{"formula": "CuH10C10P2O2I", "sg": "C2", "case": "electrons", "xc": "HSE06 with spin–orbit coupling", "maximum S²σ/τ at room temperature [×10¹⁰ W/(m K² s)]": 6.2, "maximum S²σ/τ at 600 K [×10¹⁰ W/(m K² s)]": 9.2, "maximum S²σ/τ at 900 K [×10¹⁰ W/(m K² s)]": 11}
{"formula": "calcite-type sodium nitrate", "case": "CB electrons", "xc": "HSE06 with spin–orbit coupling", "maximum S²σ/τ at room temperature [×10¹⁰ W/(m K² s)]": 7.7, "maximum S²σ/τ at 600 K [×10¹⁰ W/(m K² s)]": 18, "maximum S²σ/τ at 900 K [×10¹⁰ W/(m K² s)]": 27}